Simulation summary

Compound; Space group; Functional; Net magnetic moment [μB per atom]
Ba3PtZrSe2S4; Cc, monoclinic; HSEsol; 0.00
ZnGa2HfN4; Pmn21; DFT-HSE06; 0.00
Fe5Si2Te2; P42/m, tetragonal; DFT-r2SCAN; 0.00
Th2NS; R-3m, rhombohedral; DFT-r2SCAN; 0.00
Ta3W2Ni4; R-3m, rhombohedral; DFT-r2SCAN; 0.00
K4PbI6; R-3c, rhombohedral; r2SCAN+rVV10; 0.00
BaSc4Ru3Ge; P4/nmm; DFT-r2SCAN; 0.00
CrNi23Sn8; Amm2, orthorhombic; DFT-r2SCAN; 0.00